Calculated properties

AuPS2 (Pm) by vdW-DF2 -> formation energy -0.22 eV atom⁻¹
BaTaO3 (P4/mmm) by r2SCAN -> formation energy -3.14 eV atom⁻¹
BaRu2GeAs (I4mm) by r2SCAN -> formation energy -0.66 eV atom⁻¹
InGa3SbAs3 (Amm2) by r2SCAN -> formation energy -0.37 eV atom⁻¹
La2PdCu (Fm-3m) by BEEF-vdW -> formation energy -0.48 eV atom⁻¹
stishovite (SiO2) (P42/mnm) by r2SCAN (remark: doubtful: it includes the strain energy of another functional's geometry) -> formation energy -2.80 eV atom⁻¹; vs experiment: formation enthalpy -874.4 kJ/mol (stishovite, 298 K)
In4BAs5 (I-4) by MACE-MPA-0 (machine-learned potential) -> formation energy -0.08 eV atom⁻¹
Cd2HgS2Te (Imm2) by PBEsol -> formation energy -0.42 eV atom⁻¹
CaAuZn2Sn (I4mm) by HSE06 -> formation energy -0.42 eV atom⁻¹
MgNiAgIn (F-43m) by SCAN -> formation energy -0.15 eV atom⁻¹
CaYSbS (R3m) by PBEsol -> formation energy -1.60 eV atom⁻¹
MgCd2Zn3O6 (R3) by r2SCAN -> formation energy -1.66 eV atom⁻¹
Ba2CN2Cl2 (C2/m) by PBEsol -> formation energy -1.66 eV atom⁻¹
MgLu2GeO6 (R3) by PBEsol -> formation energy -2.87 eV atom⁻¹
LaAu2AgGa2 (P-3m1) by HSE06 (remark: doubtful: it includes the strain energy of another functional's geometry) -> formation energy -0.56 eV atom⁻¹
YLuO2H2 (P-4m2) by vdW-DF2 (remark: doubtful: it includes the strain energy of another functional's geometry) -> formation energy -2.54 eV atom⁻¹
TiTe2 (titanium ditelluride) (Fd-3m) by MS0 -> formation energy -0.71 eV atom⁻¹; vs experiment: TiTe2 (P-3m1): formation enthalpy -50.9 kcal/mol
PtRh2Zn (Cmmm) by SCAN+rVV10 (remark: doubtful: it includes the strain energy of another functional's geometry) -> formation energy -0.24 eV atom⁻¹
Cd4Zn2Se2TeS3 (P1) by PBEsol -> formation energy -0.60 eV atom⁻¹
LiCuGa2Se2S2 (C2) by LDA -> formation energy -0.77 eV atom⁻¹
Al4NAs2P (P3m1) by HSE06 -> formation energy -0.56 eV atom⁻¹
Hf2WSb (P4/mmm) by PET-OMat-S (machine-learned potential) -> formation energy -0.17 eV atom⁻¹
PbSi8C (R3m) by PET-OMat-S (machine-learned potential) -> formation energy 0.36 eV atom⁻¹
SrSnS2 (Pmc2_1) by rev-vdW-DF2 -> formation energy -1.48 eV atom⁻¹